Crystal & Method & Remark & E$_{b}$(top→bottom) through the sheet, referenced to the landing site [eV] & Through-sheet diffusion barrier from below, starting at the landing site [eV] \\
\hline
one Ni atom on free-standing monolayer 1T-PtSe2 with one Pt vacancy & rev-vdW-DF2 on r²SCAN+rVV10 geometries & not checked against measurements; a trap on the path costs more to leave; from below, a trap on the path costs more to leave & 0.88 & 0.92 \\